First-principles data

Within HSE06, AlNbZrC (11-20) (P-6m2) (6.3 Å thick film) (remark: doubtful: it includes the strain energy of another functional's geometry) is found to have a γ_surf of 2.4 J m⁻². Ag2GeSTe2 (100) (Cmc21) (13.0 Å thick film) was studied in PBEsol, where its γ_surf equals 0.1 J m⁻². BiBa2 (100) (I4/mmm) (5.2 Å thick film) was studied in PBEsol, where its γ_surf equals 0.4 J m⁻². Al2VTi3N2 (11-20) (P3m1) (4.4 Å thick film) was studied in PET-MAD-S 1.6 (machine-learned potential), where its γ_surf equals 2.4 J m⁻². Within SCAN+rVV10, Co2MgB2 (100) (I4/mmm) (5.1 Å thick film) (remark: doubtful: it includes the strain energy of another functional's geometry) is found to have a γ_surf of 3.0 J m⁻². ZnCdMgS3 (100) (Imm2) (7.9 Å thick film) was studied in PBEsol, where its γ_surf equals 0.5 J m⁻². Within r2SCAN, NiPd5 (101) (P4/mmm) (7.9 Å thick film) is found to have a γ_surf of 1.8 J m⁻². Within r²SCAN+SOC, GaAu5Sc6 (010) (Cmmm) (21.4 Å thick film) (remark: doubtful: it includes the strain energy of another functional's geometry) is found to have a γ_surf of 1.2 J m⁻². Rh2MoTi3 (10-10) (P-3m1) (3.8 Å thick film) was studied in HSE06 (remark: doubtful: it includes the strain energy of another functional's geometry), where its γ_surf equals 2.7 J m⁻². Within HSE06, Cu3Ag2 (100) (P4/mmm) (9.8 Å thick film) (remark: doubtful: it includes the strain energy of another functional's geometry) is found to have a γ_surf of 1.1 J m⁻². SnScBa (100) (P4/nmm) (9.9 Å thick film) was studied in r²SCAN+rVV10, where its γ_surf equals 0.9 J m⁻². Within r2SCAN, Mo4Ta5Hf (101) (P4/mmm) (12.6 Å thick film) is found to have a γ_surf of 3.0 J m⁻². MgBaO2 (010) (Pnma) (5.2 Å thick film) was studied in HISS (remark: doubtful: it includes the strain energy of another functional's geometry), where its γ_surf equals 1.3 J m⁻². BiLaTe (100) (Pnma) (8.0 Å thick film) was studied in PBEsol, where its γ_surf equals 1.0 J m⁻². Within PBEsol, the (11-20) surface of MgYCuP2 (P3m1) (4.0 Å film) is found to have a γ_surf of 1.0 J m⁻². Within r2SCAN, Ni2CoRu3 (010) (Cm) (5.2 Å thick film) (remark: doubtful: it includes the strain energy of another functional's geometry) is found to have a γ_surf of 2.6 J m⁻². Within r2SCAN, the (110) surface of Sn3AsTe2 (I4/mmm) (9.1 Å film) is found to have a γ_surf of 0.2 J m⁻². Within r2SCAN, the (110) surface of Y5ScCu4 (P4/mmm) (4.8 Å film) is found to have a γ_surf of 1.1 J m⁻². Within r2SCAN, GaIr2Ta (100) (I4/mmm) (8.0 Å thick film) is found to have a γ_surf of 2.7 J m⁻². Within PET-OMat-S (machine-learned potential), AgMoZr6 (100) (C2/m) (4.7 Å thick film) is found to have a γ_surf of 1.3 J m⁻². Within r2SCAN, NiFe2As (100) (I4/mmm) (3.5 Å thick film) is found to have a γ_surf of 1.5 J m⁻². Within r2SCAN, AuNiPd2 (110) (P4/mmm) (7.9 Å thick film) is found to have a γ_surf of 1.6 J m⁻². Within MACE-MPA-0 (machine-learned potential), Zn3Hg2Se4Te (010) (Imm2) (4.2 Å thick film) is found to have a γ_surf of 0.2 J m⁻². Within PBEsol, the (100) surface of La3AuAg3 (Imm2) (9.3 Å film) is found to have a γ_surf of 1.0 J m⁻².